Computed values

With HSE06 on r2SCAN geometries, we obtain for an O atom (bonded to 1 Ga and 2 Zn; 2.90 Å from the defect) (the lower in coupling of 2 such) at an O vacancy holding one H (charge -1; as H on metal; the missing O was bonded to 1 Ga and 2 Zn; nearest metals Zn at 1.8 Å, Zn at 2.1 Å, Zn at 2.7 Å, Zn at 2.7 Å and Ga at 2.9 Å) in non-crystalline Ga-Zn oxide of metal composition Ga:Zn = 1:5 (remark: such values missed their lab check; a learned potential made the glass; metals trap two of the electrons, and in HSE06 such forms are almost never as stable as charge +1) a ¹⁷O QCC (C_Q) of 4.02 MHz.
Calculations on the jump of one host Al atom into a neighboring Al vacancy in Al5Mo (R-3c) (2.71 Å jump with fractional vector 0.34, 0, 0.08, from the 12c Al site to the 18e Al site) with GGA-PBEsol (remark: not checked against measurements) yield an activation barrier for the jump of 0.64 eV and a backward hop barrier of 0.43 eV.
With r2SCAN+rVV10, we obtain for RuCp2 adsorbed on hydroxylated α-Al2O3(0001), with 15.3 bridging OH per nm² (coverage 0.73 per nm², intact) a shortest non-bonded adsorbate Ru to surface H distance of 3.02 Å and a largest Δd(Ru-C) on adsorption of 0.017 Å.
With r2SCAN+rVV10, we obtain for magnesium- and zirconium-codoped wurtzite Al0.75Sc0.25N, with 4.17% and 4.17% of cation sites occupied, respectively (σ = 0, single SQS configuration, Al32Sc12Zr2Mg2N48) a mean in-plane Born effective charge of Al (plane normal to c) of 2.62 e, a mean c-axis Born effective charge of Al of 2.75 e, a mean in-plane Born effective charge of Zr (plane normal to c) of 3.89 e, a mean c-axis Born effective charge of Zr of 4.21 e, a mean in-plane Born effective charge of Sc (plane normal to c) of 3.00 e and a mean c-axis Born effective charge of Sc of 3.28 e.